Calculated properties

Task: estimate the rev-vdW-DF2 result for cyclo[CCHCHCHCH] on N-covered Ir(111), θ(N) = 3.9 nm⁻² (simulation cell of 1.03 nm² in the surface plane).
Answer: net Bader charge of the adsorbate -0.17 e, ΔWF on adsorption -0.69 eV and highest harmonic wavenumber of the adsorbate 3136 cm⁻¹